Simulation summary

Formula, Space group, System, Theory, Remark, A_iso(⁶⁹Ga) [MHz], Axial hyperfine coupling constant b of ⁶⁹Ga (with A∥ = a + 2b) [MHz]
wurtzite GaN, P63mc, "arsenic-phosphorus pair (As(N)–P(N)), charge +1, spin 1/2, about C1 symmetry, nucleus: Ga with 3 N at 1.92 to 1.93 Å and 1 P at 2.28 Å, 5.04 Å from the atom with the most spin", r2SCAN on HSE06 geometries, the isotropic part lacks core polarization; in a test radical the isotropic part was over 25% off the all-electron value, 76.6, 21.4